SCAN run on K1 Rb1 Sb1 Sc1 Te4 [No. 10] (remark: doubtful: it includes the strain energy of another functional's geometry) finished: alloy formation enthalpy from the P2/m parent compounds K2ScSbTe4 and Rb2ScSbTe4 = 5.985 meV atom⁻¹